First-principles data

- MgScCuSn (F-43m): PET-OMAD-S (machine-learned potential) wavenumber of the lowest-lying optical phonon at the Brillouin zone centre (negative if imaginary) 83.56 1/cm
- VGeP (P4/nmm, tetragonal): PET-MAD-S 1.6 (machine-learned potential) bulk modulus B0 154 GPa